First-principles data

When SnGaLiSe₄ in I4̄ is calculated with HSE06, the calculated electronic band gap is 2.63 eV. When Nb₂AuCuS₄ in P3̄m1 is calculated with HSE06, the calculated electronic band gap is 0.37 eV. When CaIr6Si4 in P-6m2 is calculated with r²SCAN, the calculated electronic band gap is 0.00 eV. When CuFr₂Cl₅ in I4mm is calculated with r²SCAN+rVV10, the calculated electronic band gap is 0.37 eV. We ran r²SCAN+rVV10 on C₁₄H₁₈CuMo₄N₁₀O₁₃ in P1̄ and found that its calculated electronic band gap is 1.70 eV. When Y₄Te₃S in Cmmm is calculated with r²SCAN+rVV10, the calculated electronic band gap is 0.00 eV. We ran HSE06 on NbNaSe₂ in P6₃/mmc and found that its calculated electronic band gap is 0.98 eV. We ran r²SCAN+rVV10 on Cs₂P₃Se₆ in P2₁/c and found that its calculated electronic band gap is 1.60 eV. When C₁₅H₉NO₄ in P1̄ is calculated with r²SCAN+rVV10, the calculated electronic band gap is 1.66 eV. When MnKCs₂F₆ in I4/mmm is calculated with r²SCAN+U, the calculated electronic band gap is 1.74 eV. When Au₂Ca₃As in P3̄m1 is calculated with r²SCAN, the calculated electronic band gap is 0.00 eV. When NaK₃Br₄ in Cmmm is calculated with HSE06, the calculated electronic band gap is 5.53 eV. We ran HSE06 on EuO(NO3) in Aem2 and found that its calculated electronic band gap is 3.05 eV. As measured, SnInNaS4 (hexagonal) has a band gap of 2.4 eV. We ran HSE06 on SnInNaS₄ in I4̄ and found that its calculated electronic band gap is 3.18 eV. We ran HSE06 on NpThS₂ in R3̄m and found that its calculated electronic band gap is 0.00 eV. We ran HSE06 on VGaF₄ in C2/c and found that its calculated electronic band gap is 2.55 eV.